Simulation summary

Formula  Symmetry  System  Method  Remark  Calculated gap between filled and empty levels [eV]
Hg$_2$ZnSTe$_2$  P3m1, trigonal  $\mathrm{Cu_{Hg}}$ (next to 4 Te), 1/8 substitution  vdW-DF-C09  doubtful: the moment doesn't fit the electron count, so bands are partly filled on this k-mesh  0.000
YMnAlS4  Imma  Ga substituting for Al, 1 in 4  EV93  not the ground state  0.000